Relaxed structures from a DFT study of Ge on Si's site at the Si core of the basal 90° Shockley partial in SiC (P63mc)

They can include metastable forms and reference structures, such as a clean host or a free molecule. Learned potentials proposed many of the starting structures, and made any amorphous part.

The defect in the dipole's cell (C448GeSi447, charge +2), relaxed in r2SCAN:
896
Lattice="19.5304 -20.1947 -1.4829 17.7455 20.1947 1.5496 0 0 12.3107" pbc="T T T"
C 7.009 -2.978 -0.084
Si 5.331 -2.253 -0.103
C 19.097 -17.969 -0.029
Si 20.902 -17.345 -0.032
C 20.981 -15.452 -0.009
C 15.685 -15.419 -0.008
Si 17.466 -14.796 -0.004
Si 22.777 -14.829 -0.003
C 17.498 -12.906 0.015
C 22.813 -12.923 0.022
Si 15.737 -12.27 0.016
Si 21.042 -12.287 0.021
Si 26.388 -12.321 0.045
C 10.429 -10.412 0.025
C 15.735 -10.394 0.034
C 21.051 -10.392 0.039
Si 13.963 -9.773 0.034
Si 19.272 -9.76 0.04
Si 24.617 -9.756 0.047
C 8.647 -7.949 0.005
Si 10.419 -7.352 0.038
C 31.804 -5.313 0.033
Si 6.933 -4.85 -0.033
Si 28.17 -4.604 0.031
C 33.714 -2.804 0.002
C 28.149 -2.622 -0.002
Si 31.942 -2.161 -0.01
C 26.397 -10.401 0.05
C 13.941 -7.897 0.052
C 19.25 -7.863 0.059
C 24.613 -7.837 0.061
C 29.971 -7.83 0.05
Si 15.696 -7.256 0.06
Si 21.021 -7.234 0.063
Si 26.395 -7.193 0.062
C 10.411 -5.505 0.061
C 15.645 -5.373 0.083
C 20.969 -5.339 0.082
C 26.377 -5.266 0.072
Si 12.138 -4.816 0.084
Si 17.391 -4.727 0.087
Si 22.736 -4.7 0.087
C 12.084 -2.932 0.131
C 17.279 -2.834 0.109
C 22.627 -2.8 0.115
Si 15.481 -2.218 0.121
Si 20.793 -2.19 0.111
Si 26.213 -2.127 0.094
C 15.259 -0.333 0.148
C 20.586 -0.304 0.13
Si 18.77 0.324 0.123
Si 23.999 0.375 0.14
Si 10.319 -2.406 0.156
C 25.789 -0.269 0.164
Si 13.428 0.279 0.196
C 9.896 -0.573 0.452
C 8.309 -0.558 1.1
C 4.433 -2.875 1.448
Si 7.889 -2.39 1.441
C 2.926 -0.318 1.415
C 29.335 -0.192 1.374
Si 4.758 0.292 1.366
C 4.936 2.183 1.431
Si 6.778 2.766 1.438
Si 18.249 -17.328 1.513
C 23.655 -15.473 1.532
C 18.326 -15.44 1.531
Si 14.839 -14.767 1.537
Si 20.112 -14.811 1.534
Si 7.766 -7.346 1.538
C 7.778 -5.492 1.521
C 30.96 -2.737 1.539
Si 2.71 -2.213 1.452
Si 34.661 -2.187 1.532
Si 29.143 -2.105 1.525
C 34.864 -0.29 1.501
Si 36.682 0.335 1.507
Si 31.424 0.439 1.466
C 31.569 2.296 1.515
Si 33.369 2.898 1.522
Si 28.189 3.033 1.514
C 6.819 4.674 1.494
C 28.186 4.866 1.548
Si 29.953 5.463 1.542
Si 10.429 10.43 1.543
C 15.798 12.311 1.532
C 21.099 12.285 1.534
Si 17.583 12.932 1.528
Si 22.87 12.89 1.535
Si 12.239 12.97 1.531
C 17.64 14.826 1.508
C 22.906 14.765 1.511
Si 14.093 15.484 1.507
Si 19.433 15.452 1.502
C 19.548 17.35 1.472
Si 17.806 17.995 1.475
C 14.855 -12.891 1.554
C 20.15 -12.913 1.556
C 25.487 -12.948 1.576
Si 13.093 -12.262 1.555
Si 18.384 -12.28 1.558
Si 23.712 -12.299 1.567
C 13.088 -10.401 1.569
C 18.388 -10.393 1.575
C 23.724 -10.393 1.582
Si 11.313 -9.799 1.567
Si 16.614 -9.761 1.577
Si 21.941 -9.758 1.582
Si 27.29 -9.757 1.592
C 11.301 -7.941 1.577
C 16.588 -7.873 1.596
C 21.927 -7.852 1.599
C 27.293 -7.826 1.598
Si 13.053 -7.293 1.592
Si 18.351 -7.242 1.601
Si 23.705 -7.218 1.603
Si 29.077 -7.188 1.588
C 13.019 -5.422 1.618
C 18.296 -5.354 1.621
C 23.667 -5.313 1.621
C 29.086 -5.247 1.576
Si 9.541 -4.914 1.602
Si 14.751 -4.75 1.627
Si 20.053 -4.716 1.625
Si 25.445 -4.663 1.624
Si 30.911 -4.665 1.566
C 19.938 -2.821 1.647
Si 18.125 -2.202 1.649
C 10.511 2.085 1.647
C 15.942 2.202 1.646
C 21.259 2.23 1.638
C 26.452 2.426 1.612
Si 12.305 2.768 1.645
Si 17.701 2.839 1.635
Si 22.988 2.888 1.63
C 12.238 4.671 1.602
C 17.617 4.726 1.607
C 22.927 4.763 1.604
Si 8.627 5.284 1.56
Si 14.021 5.33 1.601
Si 19.378 5.368 1.602
Si 24.663 5.44 1.591
C 8.636 7.216 1.554
C 13.992 7.239 1.577
C 19.34 7.259 1.58
C 24.645 7.303 1.577
C 29.955 7.324 1.563
Si 12.204 7.861 1.568
Si 17.557 7.881 1.576
Si 22.868 7.9 1.576
Si 28.181 7.931 1.565
C 12.206 9.776 1.55
C 17.55 9.772 1.556
C 22.857 9.768 1.561
Si 15.775 10.407 1.551
Si 21.087 10.4 1.555
Si 26.397 10.386 1.565
C 9.556 -3.085 1.666
C 14.652 -2.858 1.658
C 25.367 -2.747 1.66
Si 12.867 -2.258 1.679
Si 23.494 -2.169 1.658
C 17.926 -0.316 1.663
C 23.253 -0.278 1.704
Si 16.107 0.31 1.678
Si 21.421 0.342 1.672
Ge 26.501 0.537 1.721
C 12.579 -0.377 1.761
Si 10.705 0.186 1.891
Si 7.492 0.207 2.747
C 5.617 -0.36 2.877
C 19.1 -17.969 3.048
Si 20.903 -17.345 3.046
Si 6.933 -4.85 3.045
C 7.009 -2.978 2.993
Si 5.331 -2.253 2.975
C 32.207 -0.258 3
Si 2.072 0.321 2.962
Si 34.04 0.358 3.033
Si 29.071 0.596 2.979
C 7.685 2.104 2.967
C 2.238 2.212 2.985
Si 4.056 2.825 2.978
Si 5.93 5.329 3.034
C 14.97 14.844 3.048
C 20.286 14.809 3.045
Si 22.069 15.424 3.041
Si 16.776 15.465 3.043
C 16.884 17.366 3.019
C 20.982 -15.451 3.069
C 15.689 -15.42 3.071
Si 17.468 -14.795 3.074
Si 22.777 -14.828 3.075
C 17.499 -12.905 3.093
C 22.813 -12.923 3.1
Si 15.739 -12.269 3.096
Si 21.042 -12.287 3.099
Si 26.388 -12.321 3.123
C 10.428 -10.411 3.102
C 15.736 -10.394 3.112
C 21.051 -10.392 3.117
C 26.398 -10.401 3.128
Si 13.963 -9.773 3.112
Si 19.272 -9.759 3.118
Si 24.618 -9.756 3.125
C 8.647 -7.948 3.083
C 13.941 -7.897 3.129
C 19.25 -7.863 3.136
C 24.614 -7.837 3.139
C 29.971 -7.83 3.129
Si 10.419 -7.352 3.115
Si 15.696 -7.256 3.137
Si 21.021 -7.234 3.141
Si 26.396 -7.195 3.141
C 10.411 -5.505 3.139
C 31.806 -5.313 3.105
Si 28.181 -4.616 3.122
C 33.72 -2.806 3.075
C 28.176 -2.648 3.103
Si 31.953 -2.16 3.066
C 34.199 2.244 3.058
C 28.994 2.392 3.071
Si 9.545 2.691 3.138
Si 30.788 2.97 3.073
C 9.528 4.625 3.117
C 14.937 4.71 3.145
C 20.28 4.738 3.145
C 25.555 4.834 3.131
C 30.807 4.823 3.084
Si 11.321 5.294 3.131
Si 16.709 5.354 3.141
Si 22.029 5.387 3.139
Si 27.306 5.478 3.097
C 11.311 7.218 3.109
C 16.672 7.252 3.118
C 21.998 7.269 3.118
C 27.298 7.33 3.102
Si 9.53 7.86 3.094
Si 14.884 7.872 3.113
Si 20.218 7.886 3.115
Si 25.52 7.921 3.111
C 9.536 9.785 3.082
C 14.881 9.772 3.093
C 20.207 9.768 3.097
C 25.511 9.776 3.105
Si 13.104 10.413 3.086
Si 18.437 10.405 3.091
Si 23.737 10.39 3.097
C 13.124 12.329 3.07
C 18.456 12.301 3.07
C 23.738 12.261 3.079
Si 14.918 12.943 3.067
Si 20.233 12.92 3.068
C 15.644 -5.373 3.161
C 20.969 -5.34 3.16
C 26.383 -5.269 3.154
Si 12.138 -4.816 3.161
Si 17.391 -4.727 3.164
Si 22.737 -4.701 3.165
C 12.083 -2.932 3.208
C 17.279 -2.835 3.186
C 22.628 -2.802 3.19
Si 10.319 -2.406 3.234
Si 15.481 -2.218 3.198
Si 20.794 -2.192 3.187
Si 26.274 -2.139 3.207
C 15.258 -0.333 3.225
C 20.591 -0.306 3.204
Si 18.772 0.324 3.199
Si 24.062 0.4 3.243
C 13.247 2.171 3.197
C 18.612 2.215 3.176
C 23.888 2.268 3.176
Si 15.02 2.818 3.18
Si 20.358 2.855 3.171
Si 25.583 2.987 3.185
Si 13.428 0.279 3.273
C 26.049 -0.249 3.383
C 9.896 -0.573 3.53
C 8.308 -0.558 4.178
Si 4.758 0.293 4.444
C 4.433 -2.874 4.526
Si 7.889 -2.39 4.519
Si 2.71 -2.213 4.53
C 2.926 -0.318 4.492
C 29.656 -0.216 4.47
C 4.936 2.183 4.508
Si 6.778 2.766 4.516
C 19.548 17.35 4.548
C 17.999 19.892 4.526
Si 18.251 -17.329 4.592
C 23.656 -15.473 4.609
C 18.328 -15.44 4.609
Si 14.839 -14.766 4.615
Si 20.113 -14.811 4.612
C 14.858 -12.889 4.631
C 20.15 -12.913 4.634
Si 13.094 -12.262 4.634
Si 18.385 -12.28 4.636
Si 23.712 -12.299 4.645
C 13.088 -10.401 4.647
Si 11.313 -9.799 4.645
Si 7.765 -7.346 4.615
C 7.778 -5.492 4.598
Si 30.926 -4.675 4.648
C 31 -2.767 4.621
Si 34.665 -2.188 4.61
Si 29.215 -2.095 4.604
C 34.868 -0.29 4.576
Si 36.684 0.335 4.583
Si 31.461 0.397 4.562
C 31.59 2.281 4.597
Si 33.374 2.893 4.605
Si 28.166 3.043 4.646
C 6.819 4.674 4.571
C 28.182 4.876 4.627
Si 8.627 5.284 4.638
Si 29.951 5.466 4.632
C 8.636 7.216 4.632
C 29.955 7.326 4.642
Si 12.204 7.86 4.646
Si 28.181 7.932 4.644
C 12.206 9.776 4.628
C 17.55 9.772 4.633
C 22.856 9.768 4.639
Si 10.429 10.43 4.621
Si 15.775 10.407 4.628
Si 21.087 10.4 4.632
Si 26.396 10.387 4.643
C 15.798 12.311 4.608
C 21.098 12.285 4.611
Si 17.583 12.932 4.605
Si 22.87 12.89 4.612
Si 12.24 12.969 4.605
C 17.64 14.826 4.585
C 22.906 14.765 4.589
Si 14.095 15.483 4.583
Si 19.433 15.452 4.579
Si 17.807 17.995 4.551
C 25.487 -12.948 4.654
C 18.388 -10.393 4.653
C 23.724 -10.392 4.66
Si 16.614 -9.761 4.655
Si 21.941 -9.758 4.66
Si 27.29 -9.757 4.671
C 11.301 -7.941 4.655
C 16.588 -7.873 4.673
C 21.927 -7.853 4.677
C 27.295 -7.826 4.677
Si 13.053 -7.293 4.67
Si 18.351 -7.242 4.678
Si 23.705 -7.218 4.681
Si 29.08 -7.188 4.67
C 13.018 -5.422 4.696
C 18.295 -5.355 4.699
C 23.666 -5.315 4.698
C 29.094 -5.25 4.661
Si 9.541 -4.914 4.679
Si 14.751 -4.75 4.704
Si 20.053 -4.717 4.703
Si 25.445 -4.663 4.703
C 9.556 -3.085 4.744
C 14.652 -2.858 4.735
C 19.938 -2.822 4.722
C 25.364 -2.754 4.732
Si 18.125 -2.203 4.725
Si 23.5 -2.173 4.729
C 17.927 -0.317 4.738
Si 21.433 0.342 4.736
C 10.511 2.085 4.725
C 15.942 2.202 4.723
C 21.261 2.229 4.711
C 26.443 2.389 4.719
Si 12.304 2.768 4.723
Si 17.702 2.839 4.711
Si 22.99 2.884 4.718
C 12.238 4.671 4.68
C 17.617 4.726 4.684
C 22.927 4.762 4.68
Si 14.021 5.33 4.678
Si 19.378 5.368 4.679
Si 24.664 5.439 4.672
C 13.992 7.239 4.654
C 19.34 7.259 4.657
C 24.645 7.303 4.653
Si 17.557 7.881 4.653
Si 22.868 7.9 4.654
Si 12.867 -2.258 4.757
C 12.578 -0.377 4.839
C 23.277 -0.284 4.765
Si 16.107 0.31 4.754
Si 10.705 0.186 4.969
Si 26.673 0.56 5.002
Si 7.491 0.207 5.825
C 5.616 -0.36 5.955
Si 2.071 0.321 6.04
Si 28.852 0.564 5.958
C 7.684 2.104 6.045
C 19.102 -17.969 6.128
Si 20.903 -17.345 6.124
C 20.982 -15.451 6.147
C 15.69 -15.422 6.148
Si 6.933 -4.85 6.122
C 7.009 -2.978 6.071
Si 5.33 -2.253 6.053
Si 31.973 -2.162 6.15
C 32.251 -0.268 6.092
Si 34.05 0.352 6.121
C 2.238 2.213 6.063
C 34.207 2.241 6.138
C 29.024 2.406 6.143
Si 4.056 2.825 6.056
Si 30.78 2.96 6.148
Si 5.93 5.329 6.112
C 13.124 12.329 6.147
C 18.456 12.301 6.148
Si 14.919 12.942 6.144
Si 20.233 12.92 6.146
C 14.971 14.842 6.124
C 20.286 14.809 6.123
Si 22.068 15.424 6.119
Si 16.777 15.464 6.12
C 16.887 17.364 6.095
Si 17.467 -14.797 6.152
Si 22.777 -14.828 6.152
C 17.499 -12.906 6.171
C 22.813 -12.923 6.178
Si 15.739 -12.27 6.173
Si 21.042 -12.287 6.177
Si 26.388 -12.321 6.2
C 10.428 -10.411 6.18
C 15.736 -10.393 6.19
C 21.051 -10.392 6.195
C 26.398 -10.401 6.206
Si 13.964 -9.773 6.19
Si 19.272 -9.76 6.196
Si 24.618 -9.755 6.203
C 8.647 -7.948 6.16
C 13.941 -7.897 6.207
C 19.25 -7.863 6.214
C 24.615 -7.835 6.217
C 29.973 -7.832 6.208
Si 10.419 -7.352 6.193
Si 15.696 -7.256 6.215
Si 21.021 -7.234 6.218
Si 26.398 -7.191 6.219
C 10.411 -5.505 6.217
C 15.644 -5.373 6.238
C 20.969 -5.34 6.237
C 26.384 -5.263 6.231
C 31.812 -5.321 6.188
Si 12.138 -4.816 6.239
Si 17.391 -4.727 6.242
Si 22.736 -4.7 6.242
Si 28.179 -4.595 6.196
C 33.734 -2.814 6.156
C 28.173 -2.605 6.166
Si 9.545 2.691 6.216
Si 20.357 2.853 6.248
C 9.528 4.625 6.195
C 14.937 4.71 6.223
C 20.279 4.737 6.221
C 25.548 4.836 6.21
C 30.816 4.824 6.16
Si 11.321 5.294 6.209
Si 16.709 5.354 6.218
Si 22.029 5.387 6.217
Si 27.299 5.479 6.177
C 11.311 7.218 6.187
C 16.672 7.252 6.195
C 21.997 7.269 6.195
C 27.296 7.332 6.18
Si 9.53 7.859 6.171
Si 14.884 7.872 6.19
Si 20.218 7.886 6.193
Si 25.519 7.921 6.189
C 9.537 9.784 6.16
C 14.882 9.772 6.17
C 20.207 9.769 6.174
C 25.511 9.777 6.182
Si 13.104 10.413 6.164
Si 18.437 10.405 6.169
Si 23.736 10.391 6.175
C 23.738 12.262 6.156
C 12.083 -2.932 6.286
C 17.279 -2.835 6.263
C 22.628 -2.8 6.262
Si 10.319 -2.406 6.311
Si 15.481 -2.218 6.275
Si 20.795 -2.191 6.261
Si 26.229 -2.089 6.28
C 15.258 -0.333 6.302
C 20.596 -0.305 6.271
Si 18.775 0.324 6.27
Si 24.058 0.371 6.338
C 13.247 2.171 6.274
C 18.611 2.215 6.252
C 23.873 2.259 6.258
Si 15.02 2.818 6.257
Si 25.567 2.981 6.254
C 25.85 -0.229 6.442
Si 13.428 0.279 6.35
C 9.896 -0.573 6.607
C 8.308 -0.558 7.256
C 29.632 -0.198 7.497
Si 4.757 0.293 7.522
C 4.433 -2.874 7.604
Si 7.889 -2.39 7.597
Si 2.709 -2.213 7.608
C 2.924 -0.318 7.571
Si 31.421 0.389 7.612
C 4.936 2.183 7.586
Si 6.778 2.766 7.593
C 6.819 4.674 7.649
C 19.549 17.35 7.626
Si 17.808 17.995 7.629
C 17.999 19.892 7.605
Si 18.248 -17.33 7.669
C 23.655 -15.473 7.687
C 18.327 -15.44 7.687
Si 14.836 -14.769 7.689
Si 20.112 -14.811 7.69
C 14.857 -12.891 7.708
C 20.15 -12.913 7.711
C 25.487 -12.948 7.732
Si 13.094 -12.263 7.709
Si 18.384 -12.28 7.713
Si 23.712 -12.299 7.722
C 13.088 -10.401 7.725
C 18.388 -10.393 7.731
C 23.724 -10.392 7.737
Si 11.313 -9.8 7.722
Si 16.614 -9.761 7.732
Si 21.941 -9.758 7.737
Si 27.291 -9.756 7.748
C 11.301 -7.941 7.732
Si 7.765 -7.346 7.693
Si 13.053 -7.293 7.748
Si 29.079 -7.183 7.745
C 7.778 -5.492 7.676
C 29.092 -5.241 7.734
Si 30.924 -4.669 7.723
C 30.997 -2.762 7.695
Si 34.67 -2.189 7.69
Si 29.211 -2.061 7.67
C 34.878 -0.292 7.662
Si 36.685 0.334 7.666
C 31.592 2.276 7.67
Si 33.368 2.888 7.679
Si 28.168 3.033 7.696
C 28.18 4.875 7.703
Si 8.627 5.284 7.716
Si 24.659 5.441 7.746
Si 29.951 5.462 7.703
C 8.636 7.216 7.71
C 13.993 7.239 7.732
C 19.341 7.258 7.735
C 24.643 7.306 7.73
C 29.954 7.326 7.718
Si 12.204 7.86 7.724
Si 17.558 7.88 7.731
Si 22.867 7.901 7.731
Si 28.181 7.931 7.721
C 12.207 9.776 7.705
C 17.55 9.772 7.711
C 22.855 9.769 7.716
Si 10.43 10.429 7.699
Si 15.775 10.406 7.706
Si 21.087 10.4 7.71
Si 26.396 10.387 7.721
C 15.798 12.31 7.686
C 21.098 12.285 7.689
Si 17.583 12.931 7.683
Si 22.87 12.89 7.69
Si 12.242 12.966 7.686
C 17.641 14.825 7.662
C 22.906 14.766 7.667
Si 14.1 15.479 7.663
Si 19.433 15.452 7.657
C 16.588 -7.873 7.751
C 21.927 -7.853 7.754
C 27.295 -7.825 7.754
Si 18.351 -7.242 7.756
Si 23.704 -7.217 7.758
C 13.019 -5.421 7.774
C 18.295 -5.354 7.776
C 23.664 -5.315 7.775
Si 9.541 -4.914 7.757
Si 14.752 -4.75 7.782
Si 20.052 -4.716 7.779
Si 25.442 -4.659 7.778
C 9.556 -3.085 7.822
C 14.653 -2.858 7.813
C 19.937 -2.821 7.797
C 25.351 -2.755 7.808
Si 12.867 -2.259 7.835
Si 18.125 -2.202 7.802
Si 23.484 -2.165 7.808
C 17.927 -0.316 7.812
C 23.218 -0.283 7.849
Si 16.108 0.31 7.83
Si 21.416 0.339 7.82
C 10.511 2.085 7.803
C 15.941 2.202 7.8
C 21.25 2.229 7.79
C 26.435 2.389 7.785
Si 12.305 2.768 7.8
Si 17.701 2.838 7.788
Si 22.981 2.882 7.789
C 12.238 4.671 7.758
C 17.617 4.726 7.761
C 22.922 4.762 7.758
Si 14.021 5.33 7.756
Si 19.378 5.367 7.756
C 12.579 -0.377 7.916
Si 10.705 0.186 8.046
Si 26.622 0.544 8.02
Si 7.492 0.207 8.903
C 5.617 -0.36 9.032
Si 28.827 0.55 8.984
C 7.009 -2.978 9.149
Si 5.331 -2.253 9.13
Si 2.07 0.321 9.121
C 7.685 2.104 9.123
C 2.237 2.212 9.142
Si 4.056 2.825 9.134
C 19.097 -17.97 9.207
Si 20.901 -17.345 9.202
C 20.981 -15.452 9.225
C 15.688 -15.423 9.224
Si 17.465 -14.797 9.228
Si 22.776 -14.829 9.23
C 17.498 -12.907 9.248
Si 15.738 -12.27 9.249
C 8.647 -7.948 9.238
Si 6.933 -4.85 9.2
C 33.73 -2.813 9.233
C 28.164 -2.606 9.237
Si 31.966 -2.157 9.222
C 32.233 -0.265 9.16
Si 34.035 0.352 9.193
C 34.205 2.24 9.215
C 29.011 2.395 9.208
Si 30.771 2.952 9.21
C 30.813 4.82 9.234
Si 5.93 5.329 9.189
Si 27.298 5.479 9.248
Si 9.53 7.859 9.249
C 9.536 9.784 9.238
C 14.882 9.772 9.248
Si 13.105 10.412 9.242
Si 18.436 10.405 9.247
C 13.126 12.327 9.227
C 18.455 12.301 9.226
C 23.738 12.262 9.234
Si 14.919 12.941 9.223
Si 20.232 12.92 9.224
C 14.973 14.84 9.205
C 20.286 14.809 9.201
Si 22.068 15.424 9.197
Si 16.778 15.463 9.199
C 16.891 17.363 9.175
C 22.813 -12.923 9.255
Si 21.042 -12.288 9.254
Si 26.388 -12.32 9.278
C 10.428 -10.412 9.258
C 15.736 -10.394 9.267
C 21.051 -10.392 9.272
C 26.398 -10.401 9.283
Si 13.963 -9.773 9.267
Si 19.272 -9.76 9.274
Si 24.618 -9.755 9.28
C 13.941 -7.897 9.285
C 19.249 -7.864 9.292
C 24.614 -7.835 9.294
C 29.972 -7.83 9.284
Si 10.419 -7.352 9.271
Si 15.696 -7.255 9.293
Si 21.02 -7.234 9.296
Si 26.397 -7.191 9.294
C 10.411 -5.505 9.294
C 15.645 -5.373 9.316
C 20.967 -5.341 9.314
C 26.382 -5.266 9.305
C 31.809 -5.32 9.264
Si 12.138 -4.816 9.317
Si 17.392 -4.726 9.319
Si 22.733 -4.701 9.318
Si 28.175 -4.59 9.268
C 17.281 -2.833 9.341
C 22.618 -2.804 9.341
Si 20.789 -2.19 9.34
Si 26.22 -2.091 9.346
C 18.607 2.215 9.331
C 23.865 2.261 9.331
Si 9.545 2.691 9.294
Si 15.02 2.818 9.335
Si 20.353 2.854 9.324
Si 25.56 2.983 9.31
C 9.528 4.625 9.273
C 14.937 4.71 9.301
C 20.277 4.738 9.3
C 25.545 4.838 9.284
Si 11.321 5.294 9.287
Si 16.71 5.354 9.296
Si 22.027 5.387 9.293
C 11.311 7.218 9.265
C 16.672 7.252 9.273
C 21.997 7.27 9.273
C 27.295 7.332 9.258
Si 14.885 7.871 9.268
Si 20.218 7.887 9.271
Si 25.519 7.922 9.266
C 20.207 9.769 9.252
C 25.51 9.777 9.26
Si 23.736 10.391 9.253
C 12.084 -2.932 9.364
Si 10.319 -2.406 9.389
Si 15.482 -2.217 9.353
C 15.26 -0.333 9.38
C 20.574 -0.305 9.353
Si 13.429 0.279 9.428
Si 18.766 0.324 9.351
Si 24.031 0.37 9.397
C 13.248 2.171 9.352
C 25.821 -0.231 9.489
C 9.896 -0.573 9.685
C 8.308 -0.558 10.333
C 2.926 -0.318 10.649
C 29.615 -0.204 10.562
Si 4.758 0.292 10.6
Si 18.245 -17.329 10.747
C 4.433 -2.875 10.682
Si 7.889 -2.39 10.674
Si 2.71 -2.213 10.686
Si 29.201 -2.069 10.739
C 34.854 -0.29 10.745
Si 36.676 0.335 10.746
Si 31.399 0.391 10.671
C 4.936 2.183 10.664
C 31.585 2.275 10.742
Si 6.778 2.766 10.671
C 6.819 4.674 10.727
C 17.64 14.826 10.742
C 22.906 14.765 10.744
Si 14.098 15.481 10.74
Si 19.433 15.453 10.736
C 19.548 17.35 10.706
Si 17.806 17.995 10.709
C 17.996 19.892 10.689
C 23.655 -15.473 10.765
C 18.324 -15.441 10.765
Si 14.836 -14.768 10.764
Si 20.111 -14.811 10.767
C 14.856 -12.891 10.785
C 20.149 -12.914 10.789
C 25.487 -12.948 10.809
Si 13.093 -12.263 10.786
Si 18.384 -12.28 10.79
Si 23.712 -12.299 10.8
C 13.088 -10.402 10.802
C 18.387 -10.393 10.809
C 23.723 -10.393 10.815
Si 11.313 -9.8 10.799
Si 16.614 -9.761 10.81
Si 21.941 -9.759 10.815
Si 27.29 -9.756 10.825
C 11.302 -7.942 10.81
C 16.588 -7.873 10.829
C 21.925 -7.854 10.832
C 27.294 -7.825 10.831
Si 7.766 -7.346 10.771
Si 13.053 -7.293 10.825
Si 18.351 -7.242 10.834
Si 23.703 -7.22 10.835
Si 29.077 -7.184 10.821
C 7.778 -5.492 10.754
C 29.089 -5.244 10.808
Si 9.541 -4.914 10.835
Si 25.438 -4.667 10.849
Si 30.92 -4.67 10.798
C 30.988 -2.763 10.77
Si 34.659 -2.188 10.768
C 26.427 2.398 10.846
Si 33.363 2.888 10.751
Si 28.163 3.037 10.752
C 12.238 4.671 10.835
C 17.617 4.726 10.84
C 22.923 4.763 10.836
C 28.179 4.875 10.777
Si 8.627 5.284 10.793
Si 14.021 5.33 10.834
Si 19.378 5.367 10.835
Si 24.659 5.442 10.82
Si 29.95 5.462 10.774
C 8.635 7.216 10.787
C 13.993 7.239 10.81
C 19.341 7.259 10.813
C 24.644 7.306 10.809
C 29.954 7.325 10.795
Si 12.204 7.861 10.802
Si 17.558 7.88 10.809
Si 22.867 7.901 10.809
Si 28.181 7.93 10.797
C 12.206 9.776 10.784
C 17.55 9.772 10.789
C 22.856 9.769 10.794
Si 10.429 10.43 10.776
Si 15.775 10.406 10.784
Si 21.087 10.4 10.788
Si 26.396 10.386 10.798
C 15.798 12.31 10.765
C 21.098 12.285 10.767
Si 17.583 12.932 10.762
Si 22.87 12.89 10.768
Si 12.241 12.968 10.763
C 13.019 -5.421 10.851
C 18.295 -5.354 10.854
C 23.661 -5.318 10.852
Si 14.752 -4.75 10.86
Si 20.053 -4.716 10.858
C 9.556 -3.085 10.899
C 14.653 -2.858 10.891
C 19.938 -2.82 10.88
C 25.341 -2.767 10.874
Si 12.867 -2.258 10.912
Si 18.125 -2.201 10.882
Si 23.477 -2.17 10.881
C 17.926 -0.315 10.896
C 23.2 -0.286 10.917
Si 16.107 0.31 10.911
Si 21.402 0.34 10.894
C 10.511 2.085 10.88
C 15.941 2.202 10.879
C 21.249 2.23 10.869
Si 12.305 2.768 10.878
Si 17.701 2.838 10.867
Si 22.979 2.885 10.86
C 12.579 -0.376 10.994
Si 26.597 0.552 11.024
Si 10.705 0.186 11.124
Si 7.492 0.207 11.98
Si 28.779 0.568 12.002
C 5.617 -0.36 12.11
Si 2.071 0.321 12.196
C 7.685 2.104 12.2
C 2.237 2.212 12.218
Si 4.056 2.825 12.211
C 32.169 -0.262 12.252
Si 34.021 0.358 12.279
C 34.193 2.242 12.294
C 29.008 2.393 12.273
Si 30.767 2.957 12.273
C 30.811 4.82 12.31
Si 5.93 5.329 12.267
Si 27.303 5.476 12.325
C 11.311 7.218 12.342
C 27.297 7.329 12.337
Si 9.53 7.86 12.327
Si 14.884 7.872 12.346
Si 20.218 7.887 12.349
Si 25.52 7.92 12.345
C 9.536 9.785 12.315
C 14.882 9.773 12.326
C 20.207 9.769 12.33
C 25.511 9.776 12.338
Si 13.104 10.413 12.32
Si 18.437 10.405 12.324
Si 23.736 10.39 12.33
C 13.124 12.329 12.305
C 18.456 12.301 12.304
C 23.738 12.261 12.312
Si 14.918 12.943 12.301
Si 20.233 12.92 12.302
C 14.97 14.843 12.283
C 20.286 14.809 12.279
Si 22.068 15.424 12.275
Si 16.775 15.465 12.277
C 16.884 17.366 12.254
C 13.248 2.171 12.43
C 18.61 2.215 12.411
C 23.871 2.262 12.407
Si 9.545 2.691 12.371
Si 15.02 2.818 12.413
Si 20.356 2.855 12.404
Si 25.563 2.993 12.366
C 9.528 4.625 12.35
C 14.937 4.71 12.379
C 20.279 4.738 12.379
C 25.548 4.84 12.363
Si 11.321 5.294 12.364
Si 16.709 5.354 12.374
Si 22.028 5.387 12.371
C 16.672 7.252 12.351
C 21.997 7.269 12.352
C 17.998 19.892 13.762
